Calculated properties

We ran r2SCAN+rVV10 on Cu2CdSiSe4(110) [Pmn2_1] on a ScCl3(0001) [R-3] substrate and found that its W_sep is 0.17 J/m², its shortest interatomic distance across the interface is 3.42 Å and its potential step due to the interface dipole is 0.17 eV.

We ran r2SCAN+rVV10 on CuGaSe2(110) [I-42d] grown on BeTe(110) [F-43m] (remark: this method missed its lab check) and found that its conduction band discontinuity ΔEc (positive if higher in CuGaSe2) is -1.34 eV.

When Au3Pt deposited on a-ZrO2 is calculated with r2SCAN (remark: a learned potential made the glass), the Φm of the separated electrode is 5.371 eV and the ideal work of separation with unrelaxed surfaces is 0.896 J/m².

When Pm-3m YAg(100) on R-3m LiCoO2(10-14) is calculated with r2SCAN+rVV10 with HSE06 band edges (remark: this method failed a lab check: a barrier's change between two metals on one substrate), the φBn is 1.31 eV and the φBp is 2.94 eV.

When BaSi2O5(100) [Pnma] on a La2Pd2O5(111) [P4_2/m] substrate is calculated with r2SCAN+rVV10, the W_sep is 1.14 J/m², the shortest interatomic distance across the interface is 2.08 Å and the potential step due to the interface dipole is -2.07 eV.

We ran r2SCAN with HSE06 band edges on TiGe2 on AlN(10-10) (remark: this method failed its lab check) and found that its φBn is 2.17 eV and its φBp is 3.44 eV.

We ran HSE06 with spin–orbit coupling on the GaSb/In0.1875Al0.8125Sb heterojunction, strained to GaSb (001) and found that its conduction band discontinuity ΔEc (positive if higher in In0.1875Al0.8125Sb) is 0.413 eV, its valence band discontinuity ΔEv (positive if higher in GaSb) is 0.305 eV, its computed band gap Eg of GaSb is 0.589 eV and its computed band gap Eg of In0.1875Al0.8125Sb is 1.307 eV.

We ran r2SCAN with HSE06 band edges on La3Ru deposited on a-Al2O3 (remark: a learned potential made the glass; doubtful) and found that its φBp is 4.964 eV.

We ran HSE06 with spin–orbit coupling on Si/Si0.65625Ge0.34375 on Si0.9375Ge0.0625(001) and found that its conduction band discontinuity ΔEc (positive if higher in Si0.65625Ge0.34375) is 0.154 eV, its valence band discontinuity ΔEv (positive if higher in Si) is -0.332 eV, its computed band gap Eg of Si is 1.083 eV and its computed band gap Eg of Si0.65625Ge0.34375 is 0.904 eV.

When a film of Re on ZnO(000-1) is calculated with r2SCAN, the γ_int is 0.39 J/m².

We ran r2SCAN+rVV10 on Co2Si(101) [Pnma] on a CaMg2As2(0001) [P-3m1] substrate and found that its shortest interatomic distance across the interface is 2.34 Å and its potential step due to the interface dipole is 2.30 eV.

We ran a dielectric-dependent hybrid with spin–orbit coupling on PbZr0.25Ti0.75O3/SrSn0.75Ti0.25O3 on SrTiO3(001) and found that its valence band discontinuity ΔEv (positive if higher in PbZr0.25Ti0.75O3) is 1.658 eV, its computed band gap Eg of PbZr0.25Ti0.75O3 is 2.437 eV and its computed band gap Eg of SrSn0.75Ti0.25O3 is 5.517 eV.

We ran r2SCAN on a film of Ba on Cd2SeTe(001) and found that its γ_int is -4.68 J/m².

When MoSSe monolayer (S side down) supported on WSi2(110) is calculated with r2SCAN+rVV10 with HSE06 band edges (remark: this method failed a lab check: a barrier's change between two contacts, against spectra), the φBn is 0.439 eV and the φBp is 1.508 eV.

When TiGa3(001) [I4/mmm] on a VTc(100) [Pm-3m] substrate is calculated with r2SCAN+rVV10, the W_sep is 4.61 J/m², the shortest interatomic distance across the interface is 2.47 Å and the contact potential difference Φ(TiGa3) − Φ(VTc) is 0.18 eV.

We ran r2SCAN+rVV10 with HSE06 band edges on TlCl(110) [Pm-3m] grown on SrTa2O6(100) [Pnma] and found that its valence band discontinuity ΔEv (positive if higher in TlCl) is 1.53 eV and its conduction band discontinuity ΔEc (positive if higher in TlCl) is -1.01 eV.

We ran r2SCAN+rVV10 on Cmcm LaRh(010) on I-42d ZnGeAs2(100) (remark: this method failed a lab check: work of separation) and found that its W_sep is 1.91 J/m².

When PdSb2(100) [Pa-3] on a La2O3(0001) [P-3m1] substrate is calculated with r2SCAN+rVV10 (remark: this method failed a lab check: work of separation), the W_sep is 0.51 J/m².

We ran r2SCAN+rVV10 on CoAl(110) in contact with Nb-terminated NbB2(0001) and found that its W_sep is 4.95 J/m², its work of adhesion Wad (at most 2γ_metal) is 4.95 J/m², its contact angle θ is 32 degrees and its interface spacing is 2.13 Å.

We ran r2SCAN+rVV10 with HSE06 band edges on MoN(11-20) [P6_3mc]/SnWO4(010) [Pnna] (remark: this method failed a lab check: a barrier's change between two metals on one substrate) and found that its φBn is -0.03 eV and its φBp is 1.81 eV.

When amorphous Lu0.6Ga0.4O1.5 on 4H-SiC is calculated with r2SCAN with hybrid band edges (remark: a learned potential made the glass), the hole barrier height is 2.209 eV.

We ran r2SCAN+rVV10 on Cu2SnTe3(010) [Imm2] on a PrSF(001) [P4/nmm] substrate and found that its shortest interatomic distance across the interface is 2.21 Å and its potential step due to the interface dipole is -0.23 eV.

We ran r2SCAN on an a-Ti0.6Zr0.4O2/3C-SiC stack (remark: a learned potential made the glass; this method failed its lab check) and found that its ρ (insulator) is 4.085 g/cm3 and its electronic contribution to the insulator's dielectric constant is 4.584.

We ran HSE06 with spin–orbit coupling on the Mg0.375Zn0.625O/ZnO heterojunction, strained to In0.0625Ga0.9375N (0001) (remark: this method failed a lab check: barrier for holes) and found that its valence band discontinuity ΔEv (positive if higher in Mg0.375Zn0.625O) is -0.353 eV.

We ran r2SCAN+rVV10 on monolayer InSe on CoSi2(111) and found that its work of separation without relaxation is 0.326 J/m², its interface distance d is 3.024 Å, its WF of the contact is 5.109 eV and its shift of the vacuum level caused by the 2D overlayer is -0.373 eV.

We ran r2SCAN+rVV10 on Ni(111) in contact with YF3(111) and found that its interface spacing is 1.93 Å.

We ran r2SCAN+rVV10 on AlAs(110) [F-43m] on a BN(110) [F-43m] substrate and found that its W_sep is 0.33 J/m², its shortest interatomic distance across the interface is 1.96 Å and its potential step due to the interface dipole is -0.17 eV.

When ScRh3(100) [Pm-3m]/HfO2(001) [P4_2/nmc] is calculated with r2SCAN+rVV10 with HSE06 band edges (remark: this method failed a lab check: a barrier's change between two metals on one substrate), the φBn is 1.27 eV and the φBp is 5.04 eV.

When CuAu(101) in contact with Li3PO4(010) is calculated with r2SCAN+rVV10 with HSE06 band edges, the φBn is 4.64 eV.

When the MoSeTe/MoSe2 vdW heterojunction is calculated with r2SCAN+rVV10 with HSE06 band edges, the conduction band discontinuity ΔEc (positive if higher in MoSeTe) is 0.365 eV.

We ran r2SCAN with HSE06 band edges on a film of VPd2 on ZnO(000-1) (remark: this method failed its lab check) and found that its φBn is -0.08 eV and its φBp is 2.58 eV.

We ran r2SCAN+rVV10 with HSE06 band edges on P4/mmm K2PdCl4(001) on Pca21 ZrO2(100) and found that its valence band discontinuity ΔEv (positive if higher in K2PdCl4) is 2.59 eV and its conduction band discontinuity ΔEc (positive if higher in K2PdCl4) is 0.14 eV.